With TASK, we obtain for a sheet of monoclinic WMoS2Te2 [Pm] (2 layers thick) an absorptance of the freestanding film at 589 nm of 14.42 % and an absorptance of the freestanding film at 193 nm of 24.86 %. With r2SCAN+D3(BJ), we obtain for a sheet of monoclinic ScTaO4 [P2/m] (2 layers thick) an absorptance of the freestanding film at 589 nm of 0.000 % and an absorptance of the freestanding film at 193 nm of 15.24 %. Calculations on the (001) surface of CdO [Fm-3m] (16.5 Å film) with DFT (r2SCAN) yield an absorptance of the freestanding film at 589 nm of 5.595 % and an absorptance of the freestanding film at 193 nm of 21.74 %. Calculations on a sheet of monoclinic SnPtS2Se2 [C2/m] (2 layers thick) with HSE06+D3 yield an absorptance of the freestanding film at 589 nm of 0.524 % and an absorptance of the freestanding film at 193 nm of 21.60 %. Calculations on a (100) film of Rb2AuCuTe2 (thickness: approx. 8 Å, indexing: ordered cell, substitution: Cs for outermost Rb) with hybrid DFT (HSE06) (remark: doubtful) yield an absorptance of the freestanding film at 589 nm of 1.322 %. Calculations on a (001)-oriented surface of rock-salt KBr [Fm-3m] (film thickness 19.7 Å) with DFT (r2SCAN) yield an absorptance of the freestanding film at 589 nm of 0.000 % and an absorptance of the freestanding film at 193 nm of 4.913 %. With hybrid DFT (HSE06), we obtain for a (001)-oriented surface of L-Mg2NF (film thickness 7.5 Å) an absorptance of the freestanding film at 589 nm of 0.000 % and an absorptance of the freestanding film at 193 nm of 6.258 %.